Formula, Space group, Case, Theory, Result
BiAsN2F2, "C2/c, No. 15", "freestanding sheet, 1 ML", HSE06@PBE, theoretical electronic band gap 3.32 eV
tin dioxide, "P3221, No. 154", "point defect v_{O}⁰, 27-atom host supercell, Sn-rich regime", LDA, defect formation energy 0.19 eV